Relaxed structures from a DFT study of the etch step SOCl2(g) → Cl (on 2 La) + SOCl (on 1 La and 1 O), with the surface's La-O formed (SOCl2 breaking its S-Cl bond) on bare hexagonal La2O3(0001)

They can include metastable forms, forms that only their symmetry keeps from distorting, and reference structures, such as a clean host or a free molecule. Many lattices were held, and may come from another functional. Learned potentials proposed many of the starting structures, and made any amorphous part.

A slab (2 Cl, 36 La, 55 O and 1 S atoms), relaxed in r2SCAN+rVV10 with the first 45 atoms held:
94
Lattice="11.7859 0 0 -5.893 10.2069 0 0 0 27.5" pbc="T T F"
O 1.963 1.134 6
O 5.891 1.134 6
O 9.82 1.134 6
O -0.001 4.536 6
O 3.927 4.536 6
O 7.856 4.536 6
O -1.966 7.938 6
O 1.963 7.938 6
O 5.891 7.938 6
La -0.001 2.267 6.603
La 3.928 2.267 6.603
La 7.856 2.267 6.603
La -1.965 5.67 6.603
La 1.963 5.67 6.603
La 5.892 5.67 6.603
La -3.93 9.072 6.603
La -0.001 9.072 6.603
La 3.928 9.072 6.603
O 3.926 0 8.106
O 7.855 0 8.106
O 11.784 0 8.106
O 1.962 3.402 8.106
O 5.891 3.402 8.106
O 9.819 3.402 8.106
O -0.002 6.805 8.106
O 3.926 6.805 8.106
O 7.855 6.805 8.106
La 1.96 1.131 9.585
La 5.888 1.131 9.585
La 9.817 1.131 9.585
La -0.005 4.533 9.585
La 3.924 4.533 9.585
La 7.853 4.533 9.585
La -1.969 7.936 9.585
La 1.96 7.936 9.585
La 5.888 7.936 9.585
O -0.004 2.265 10.241
O 3.924 2.265 10.241
O 7.853 2.265 10.241
O -1.968 5.668 10.241
O 1.96 5.668 10.241
O 5.889 5.668 10.241
O -3.933 9.07 10.241
O -0.004 9.07 10.241
O 3.924 9.07 10.241
O 1.972 1.121 12.021
O 5.892 1.135 12.032
O 9.8 1.124 12.026
O 3.907 4.522 12.014
O 7.865 4.515 12.019
O -0.001 4.551 12.017
O -1.972 7.937 12.039
O 1.963 7.935 12.033
O 5.892 7.961 12.055
La -0.005 2.266 12.685
La 3.924 2.265 12.687
La 7.851 2.265 12.692
La -1.977 5.66 12.669
La 1.97 5.665 12.669
La 5.886 5.656 12.685
La -3.925 9.08 12.693
La -0.003 9.077 12.679
La 3.917 9.075 12.69
O 5.864 3.455 14.121
O 7.837 6.73 14.148
O 3.947 6.75 14.143
O 3.946 0.004 14.152
O -0.005 0.128 14.207
O -1.879 3.389 14.178
O 1.88 3.375 14.188
O -0.006 6.787 14.182
O 1.946 10.182 14.154
La 5.875 1.112 15.649
La 0.003 4.617 15.608
La 1.992 1.104 15.7
La 9.769 1.095 15.685
La 3.933 4.542 15.674
La 7.847 4.553 15.672
La -1.95 7.922 15.655
La 1.948 7.933 15.661
La 5.888 7.903 15.657
O 7.82 2.273 16.141
O -3.918 9.027 16.143
O 3.936 2.266 16.202
O 1.965 5.678 16.242
O 3.922 9.031 16.169
O -1.962 5.67 16.259
O 5.888 5.667 16.292
O -0.007 9.064 16.259
O 0.014 2.334 16.514
O 10.229 1.446 18.206
S -0.385 2.31 18.394
Cl 1.365 1.011 18.684
Cl -0.641 2.506 20.625

A slab (2 Cl, 36 La, 55 O and 1 S atoms), relaxed in r2SCAN+rVV10 with the first 45 atoms held:
94
Lattice="11.7859 0 0 -5.893 10.2069 0 0 0 27.5" pbc="T T F"
O 1.963 1.134 6
O 5.891 1.134 6
O 9.82 1.134 6
O -0.001 4.536 6
O 3.927 4.536 6
O 7.856 4.536 6
O -1.966 7.938 6
O 1.963 7.938 6
O 5.891 7.938 6
La -0.001 2.267 6.603
La 3.928 2.267 6.603
La 7.856 2.267 6.603
La -1.965 5.67 6.603
La 1.963 5.67 6.603
La 5.892 5.67 6.603
La -3.93 9.072 6.603
La -0.001 9.072 6.603
La 3.928 9.072 6.603
O 3.926 0 8.106
O 7.855 0 8.106
O 11.784 0 8.106
O 1.962 3.402 8.106
O 5.891 3.402 8.106
O 9.819 3.402 8.106
O -0.002 6.805 8.106
O 3.926 6.805 8.106
O 7.855 6.805 8.106
La 1.96 1.131 9.585
La 5.888 1.131 9.585
La 9.817 1.131 9.585
La -0.005 4.533 9.585
La 3.924 4.533 9.585
La 7.853 4.533 9.585
La -1.969 7.936 9.585
La 1.96 7.936 9.585
La 5.888 7.936 9.585
O -0.004 2.265 10.241
O 3.924 2.265 10.241
O 7.853 2.265 10.241
O -1.968 5.668 10.241
O 1.96 5.668 10.241
O 5.889 5.668 10.241
O -3.933 9.07 10.241
O -0.004 9.07 10.241
O 3.924 9.07 10.241
O 9.778 1.137 12.009
O 5.914 1.151 12.002
O 3.884 4.542 12.021
O 7.857 4.48 11.997
O 0.018 4.557 12.014
O 1.962 7.921 12.036
O 1.966 1.095 12.055
O -1.982 7.946 12.08
O 5.915 7.974 12.089
La -0.021 2.265 12.681
La 3.939 2.264 12.677
La 7.845 2.258 12.697
La -1.991 5.64 12.665
La 1.961 5.672 12.667
La 5.897 5.65 12.694
La -3.916 9.073 12.742
La 0.005 9.104 12.676
La 3.915 9.089 12.689
O 4.083 0.128 14.116
O 5.763 3.477 14.135
O 7.868 6.521 14.116
O 1.956 10.142 14.137
O 11.634 0.227 14.228
O 1.842 3.299 14.245
O -1.815 3.414 14.203
O -0.046 6.783 14.21
O 3.996 6.812 14.186
La 1.985 1.137 15.642
La -0.002 4.601 15.628
La -1.884 7.869 15.611
O -3.893 9 15.647
La 5.828 1.114 15.67
La 9.749 1.103 15.683
La 3.95 4.53 15.699
La 7.85 4.595 15.702
La 1.947 7.943 15.667
La 5.809 7.916 15.685
O 7.791 2.29 16.017
O 1.971 5.675 16.199
O 3.88 9.05 16.232
O 3.894 2.261 16.29
O -1.943 5.674 16.328
O 5.875 5.693 16.342
O -0.012 9.059 16.277
O 0.028 2.354 16.684
Cl 0.89 0.108 18.242
O 10.045 1.641 18.188
S -0.347 2.04 18.425
Cl -0.485 1.72 20.705

A slab (2 Cl, 36 La, 55 O and 1 S atoms), relaxed in r2SCAN+rVV10 with the first 45 atoms held:
94
Lattice="11.7859 0 0 -5.893 10.2069 0 0 0 27.5" pbc="T T F"
O 1.963 1.134 6
O 5.891 1.134 6
O 9.82 1.134 6
O -0.001 4.536 6
O 3.927 4.536 6
O 7.856 4.536 6
O -1.966 7.938 6
O 1.963 7.938 6
O 5.891 7.938 6
La -0.001 2.267 6.603
La 3.928 2.267 6.603
La 7.856 2.267 6.603
La -1.965 5.67 6.603
La 1.963 5.67 6.603
La 5.892 5.67 6.603
La -3.93 9.072 6.603
La -0.001 9.072 6.603
La 3.928 9.072 6.603
O 3.926 0 8.106
O 7.855 0 8.106
O 11.784 0 8.106
O 1.962 3.402 8.106
O 5.891 3.402 8.106
O 9.819 3.402 8.106
O -0.002 6.805 8.106
O 3.926 6.805 8.106
O 7.855 6.805 8.106
La 1.96 1.131 9.585
La 5.888 1.131 9.585
La 9.817 1.131 9.585
La -0.005 4.533 9.585
La 3.924 4.533 9.585
La 7.853 4.533 9.585
La -1.969 7.936 9.585
La 1.96 7.936 9.585
La 5.888 7.936 9.585
O -0.004 2.265 10.241
O 3.924 2.265 10.241
O 7.853 2.265 10.241
O -1.968 5.668 10.241
O 1.96 5.668 10.241
O 5.889 5.668 10.241
O -3.933 9.07 10.241
O -0.004 9.07 10.241
O 3.924 9.07 10.241
O 9.781 1.125 12.001
O 5.923 1.158 11.984
O 3.882 4.526 12.027
O 7.844 4.469 11.976
O 1.966 7.931 12.041
O 1.959 1.102 12.065
O 0.026 4.573 12.069
O -1.973 7.943 12.081
O 5.903 7.988 12.131
La 3.946 2.244 12.686
La -0.033 2.264 12.706
La 7.859 2.251 12.706
La -2.028 5.636 12.653
La 5.894 5.648 12.712
La 1.999 5.692 12.652
La -3.897 9.074 12.74
La 0.001 9.126 12.675
La 3.9 9.096 12.71
O 4.173 0.169 14.111
O 7.861 6.412 14.115
O -1.865 3.437 14.216
O 5.775 3.444 14.169
O -0.074 6.837 14.244
O 3.957 6.766 14.156
O 1.953 10.161 14.155
O 1.803 3.227 14.331
O -0.229 0.417 14.367
O -3.879 9.006 15.231
La -0.015 4.695 15.491
La -1.885 7.884 15.625
La 1.971 1.102 15.706
La 5.835 1.126 15.694
La 3.935 4.509 15.718
La 7.856 4.566 15.715
La 1.909 7.933 15.656
La 5.832 7.903 15.728
La 9.745 1.033 15.83
O 7.815 2.264 16.122
O 1.954 5.671 16.176
O 3.829 8.995 16.198
O 3.881 2.241 16.333
O -1.938 5.69 16.33
O 5.861 5.675 16.348
O -0.031 9.064 16.322
O 0.036 2.586 16.934
Cl -5.155 9.703 17.853
S -0.649 2.852 18.297
O 10.094 1.833 18.427
Cl 0.922 2.376 19.652

A slab (2 Cl, 36 La, 55 O and 1 S atoms), relaxed in r2SCAN+rVV10 with the first 45 atoms held:
94
Lattice="11.7859 0 0 -5.893 10.2069 0 0 0 27.5" pbc="T T F"
O 1.963 1.134 6
O 5.891 1.134 6
O 9.82 1.134 6
O -0.001 4.536 6
O 3.927 4.536 6
O 7.856 4.536 6
O -1.966 7.938 6
O 1.963 7.938 6
O 5.891 7.938 6
La -0.001 2.267 6.603
La 3.928 2.267 6.603
La 7.856 2.267 6.603
La -1.965 5.67 6.603
La 1.963 5.67 6.603
La 5.892 5.67 6.603
La -3.93 9.072 6.603
La -0.001 9.072 6.603
La 3.928 9.072 6.603
O 3.926 0 8.106
O 7.855 0 8.106
O 11.784 0 8.106
O 1.962 3.402 8.106
O 5.891 3.402 8.106
O 9.819 3.402 8.106
O -0.002 6.805 8.106
O 3.926 6.805 8.106
O 7.855 6.805 8.106
La 1.96 1.131 9.585
La 5.888 1.131 9.585
La 9.817 1.131 9.585
La -0.005 4.533 9.585
La 3.924 4.533 9.585
La 7.853 4.533 9.585
La -1.969 7.936 9.585
La 1.96 7.936 9.585
La 5.888 7.936 9.585
O -0.004 2.265 10.241
O 3.924 2.265 10.241
O 7.853 2.265 10.241
O -1.968 5.668 10.241
O 1.96 5.668 10.241
O 5.889 5.668 10.241
O -3.933 9.07 10.241
O -0.004 9.07 10.241
O 3.924 9.07 10.241
O 9.781 1.124 12.005
O 5.921 1.16 11.983
O 3.884 4.525 12.025
O 7.843 4.467 11.977
O 1.97 7.926 12.038
O 1.958 1.1 12.066
O 0.028 4.576 12.068
O -1.977 7.942 12.079
O 5.903 7.993 12.138
La 3.945 2.244 12.686
La 7.858 2.248 12.712
La -0.034 2.267 12.707
La -2.03 5.635 12.651
La 5.895 5.647 12.711
La 2.002 5.688 12.65
La -3.895 9.074 12.74
La 0.002 9.126 12.673
La 3.893 9.097 12.713
O 4.168 0.162 14.109
O 7.859 6.413 14.118
O 1.928 10.144 14.137
O 5.779 3.443 14.168
O -1.864 3.456 14.21
O -0.072 6.844 14.244
O 3.967 6.759 14.158
O 1.808 3.232 14.323
O -0.226 0.445 14.383
O -3.885 9.004 15.248
La -0.013 4.699 15.481
La -1.889 7.884 15.622
La 1.969 1.104 15.706
La 5.837 1.121 15.689
La 3.936 4.508 15.717
La 7.862 4.56 15.711
La 1.898 7.935 15.652
La 5.829 7.89 15.72
La 9.773 1.031 15.866
O 7.83 2.249 16.104
O 1.955 5.672 16.172
O 3.822 8.992 16.18
O 3.884 2.239 16.328
O -1.939 5.69 16.33
O -0.039 9.065 16.33
O 5.866 5.669 16.352
O 0.059 2.61 16.942
Cl -5.236 9.739 17.833
S -0.613 2.899 18.307
O 10.101 1.909 18.443
Cl 0.949 2.382 19.658

A slab (2 Cl, 36 La, 55 O and 1 S atoms), relaxed in r2SCAN+rVV10 with the first 45 atoms held:
94
Lattice="11.7859 0 0 -5.893 10.2069 0 0 0 27.5" pbc="T T F"
O 1.963 1.134 6
O 5.891 1.134 6
O 9.82 1.134 6
O -0.001 4.536 6
O 3.927 4.536 6
O 7.856 4.536 6
O -1.966 7.938 6
O 1.963 7.938 6
O 5.891 7.938 6
La -0.001 2.267 6.603
La 3.928 2.267 6.603
La 7.856 2.267 6.603
La -1.965 5.67 6.603
La 1.963 5.67 6.603
La 5.892 5.67 6.603
La -3.93 9.072 6.603
La -0.001 9.072 6.603
La 3.928 9.072 6.603
O 3.926 0 8.106
O 7.855 0 8.106
O 11.784 0 8.106
O 1.962 3.402 8.106
O 5.891 3.402 8.106
O 9.819 3.402 8.106
O -0.002 6.805 8.106
O 3.926 6.805 8.106
O 7.855 6.805 8.106
La 1.96 1.131 9.585
La 5.888 1.131 9.585
La 9.817 1.131 9.585
La -0.005 4.533 9.585
La 3.924 4.533 9.585
La 7.853 4.533 9.585
La -1.969 7.936 9.585
La 1.96 7.936 9.585
La 5.888 7.936 9.585
O -0.004 2.265 10.241
O 3.924 2.265 10.241
O 7.853 2.265 10.241
O -1.968 5.668 10.241
O 1.96 5.668 10.241
O 5.889 5.668 10.241
O -3.933 9.07 10.241
O -0.004 9.07 10.241
O 3.924 9.07 10.241
O 1.971 1.123 12.02
O 5.891 1.133 12.034
O 9.802 1.125 12.026
O 3.909 4.523 12.015
O 7.864 4.518 12.021
O -0.001 4.55 12.018
O -1.972 7.938 12.039
O 1.962 7.935 12.034
O 5.892 7.959 12.051
La -0.004 2.265 12.687
La 3.923 2.266 12.688
La 7.852 2.265 12.691
La -1.976 5.66 12.668
La 1.971 5.663 12.669
La 5.886 5.658 12.685
La -3.927 9.082 12.692
La -0.003 9.077 12.678
La 3.919 9.076 12.69
O 5.865 3.447 14.125
O 3.951 6.752 14.142
O 3.935 0.004 14.156
O -0.001 0.119 14.201
O -1.884 3.395 14.176
O 1.887 3.376 14.182
O 7.839 6.739 14.154
O -0.006 6.785 14.181
O 1.952 10.186 14.154
La 5.879 1.117 15.645
La 0.003 4.623 15.605
La 1.998 1.105 15.701
La 9.769 1.093 15.69
La 3.937 4.542 15.676
La 7.851 4.553 15.673
La -1.955 7.925 15.655
La 1.95 7.934 15.656
La 5.891 7.904 15.661
O 7.826 2.274 16.15
O 3.941 2.267 16.201
O 1.967 5.68 16.237
O -3.92 9.033 16.162
O 3.922 9.031 16.171
O -0.007 9.065 16.249
O -1.962 5.673 16.26
O 5.891 5.666 16.292
O 0.014 2.335 16.497
O 10.261 1.433 18.208
S -0.386 2.344 18.377
Cl 1.413 1.127 18.7
Cl -0.65 2.584 20.6

A slab (2 Cl, 36 La, 55 O and 1 S atoms), relaxed in r2SCAN+rVV10 with the first 45 atoms held:
94
Lattice="11.7859 0 0 -5.893 10.2069 0 0 0 27.5" pbc="T T F"
O 1.963 1.134 6
O 5.891 1.134 6
O 9.82 1.134 6
O -0.001 4.536 6
O 3.927 4.536 6
O 7.856 4.536 6
O -1.966 7.938 6
O 1.963 7.938 6
O 5.891 7.938 6
La -0.001 2.267 6.603
La 3.928 2.267 6.603
La 7.856 2.267 6.603
La -1.965 5.67 6.603
La 1.963 5.67 6.603
La 5.892 5.67 6.603
La -3.93 9.072 6.603
La -0.001 9.072 6.603
La 3.928 9.072 6.603
O 3.926 0 8.106
O 7.855 0 8.106
O 11.784 0 8.106
O 1.962 3.402 8.106
O 5.891 3.402 8.106
O 9.819 3.402 8.106
O -0.002 6.805 8.106
O 3.926 6.805 8.106
O 7.855 6.805 8.106
La 1.96 1.131 9.585
La 5.888 1.131 9.585
La 9.817 1.131 9.585
La -0.005 4.533 9.585
La 3.924 4.533 9.585
La 7.853 4.533 9.585
La -1.969 7.936 9.585
La 1.96 7.936 9.585
La 5.888 7.936 9.585
O -0.004 2.265 10.241
O 3.924 2.265 10.241
O 7.853 2.265 10.241
O -1.968 5.668 10.241
O 1.96 5.668 10.241
O 5.889 5.668 10.241
O -3.933 9.07 10.241
O -0.004 9.07 10.241
O 3.924 9.07 10.241
O 1.961 1.127 12.029
O 5.888 1.129 12.037
O 9.82 1.133 12.033
O -0.012 4.535 12.031
O 3.934 4.535 12.022
O 7.852 4.533 12.02
O -1.962 7.935 12.026
O 1.958 7.935 12.026
O 5.88 7.936 12.026
La 0.006 2.268 12.685
La 3.917 2.272 12.689
La 7.855 2.266 12.683
La -1.98 5.671 12.674
La 1.965 5.657 12.683
La 5.895 5.671 12.68
La -3.934 9.062 12.683
La 0 9.069 12.681
La 3.918 9.072 12.685
O 1.976 3.409 14.116
O 7.843 6.814 14.136
O 5.908 3.409 14.162
O 9.808 3.412 14.166
O 0.007 6.787 14.181
O 3.899 6.8 14.182
O -1.979 10.178 14.17
O 1.97 10.198 14.166
O 5.888 10.197 14.176
La -0.061 4.572 15.622
La 1.974 1.104 15.669
La 5.905 1.121 15.659
La 9.821 1.126 15.675
La 3.949 4.536 15.666
La 7.844 4.525 15.664
La -1.97 7.95 15.666
La 1.966 7.924 15.683
La 5.887 7.941 15.671
O 0.009 2.288 16.247
O 3.938 2.257 16.214
O -1.997 5.684 16.239
O 5.897 5.676 16.249
O 7.861 2.255 16.261
O 1.947 5.636 16.291
O -3.935 9.058 16.268
O 0.007 9.066 16.26
O 3.92 9.072 16.274
S 1.725 3.543 18.085
O 0.573 4.201 18.645
Cl 1.853 1.601 18.992
Cl 3.459 4.39 19.004
